Calculated properties

Formula  Symmetry  Case  Method  Calculated bandgap [eV]
CoZr₂Si₂  C2/m  (0 1 0)-oriented surface, 3.8 Å film  HSE  0.00
Co₂TiZrGe₂  Pmn2₁  -  GGA-PBEsol  0.00
NiPd₃Sb₈  R3̄  -  HSE  0.00
MgIn2SiO6  I4/m  -  DD-RSH-CAM  2.80